{"compound": "FeAl", "system": "(110) film, about 8 Å thick, with Ti for the outermost Al", "method": "RPBE", "remark": "doubtful", "vacuum work function [eV]": 4.3}
{"compound": "BaPb3(0001) slab", "space_group": "R-3m", "system": "t_film = 22.9 Å", "method": "PBEsol", "vacuum work function [eV]": 3.2}
{"compound": "Nb2CS2", "system": "nitrogen substitutional on carbon in a sheet, 25% N substitution", "method": "LDA", "vacuum work function [eV]": 5.8}
{"compound": "PtPdSi(100) slab", "space_group": "I-4m2", "system": "t_film = 12.1 Å", "method": "r2SCAN", "vacuum work function [eV]": 5.0}
{"compound": "Cu4Zn(110) slab", "space_group": "I4/m", "system": "t_film = 8.2 Å", "method": "revPBE", "vacuum work function [eV]": 3.8}
{"compound": "TiH2", "system": "(110) film, about 8 Å thick, with Lu for the outermost Ti", "method": "PBE", "vacuum work function [eV]": 2.8}
{"compound": "TaC", "system": "(001) slab, ~9 Å thick, outermost Ta replaced by Hf", "method": "PW91", "vacuum work function [eV]": 3.3}
{"compound": "SrScSn2Si2", "space_group": "Amm2", "system": "(010) surface, 4.2 Å film", "method": "PBEsol", "vacuum work function [eV]": 3.3}
{"compound": "AuCu3-type ScIn3(111) slab", "space_group": "Pm-3m", "system": "t_film = 10.3 Å", "method": "PBE", "vacuum work function [eV]": 4.0}
{"compound": "ZrTaC2(110) slab", "space_group": "P4/mmm", "system": "t_film = 4.6 Å", "method": "PBE", "vacuum work function [eV]": 3.1}
{"compound": "CoAg2Sn2(11-20) slab", "space_group": "P-6m2", "system": "t_film = 4.4 Å", "method": "PBEsol", "vacuum work function [eV]": 4.4}
{"compound": "W2Ag(010) slab", "space_group": "Fmmm", "system": "t_film = 8.9 Å", "method": "PBE", "vacuum work function [eV]": 4.6}
{"compound": "CoNiSi2(010) slab", "space_group": "Pmc21", "system": "t_film = 5.7 Å", "method": "rev-vdW-DF2", "vacuum work function [eV]": 4.6}
{"compound": "dhcp Al", "space_group": "P63/mmc", "system": "(0001) surface, 16.5 Å film", "method": "SCAN", "vacuum work function [eV]": 4.1, "experimental value": "Al (fcc, Fm-3m): work function 4.17 eV (polycrystal, mean of 3 measurements)"}
{"compound": "MnZn(110) slab", "space_group": "Pm-3m", "system": "t_film = 6.2 Å", "method": "WC", "vacuum work function [eV]": 4.7}
{"compound": "hexagonal GeSb2Te4", "space_group": "R-3m", "system": "(10-11) surface, 3.7 Å film", "method": "PBEsol", "vacuum work function [eV]": 5.0}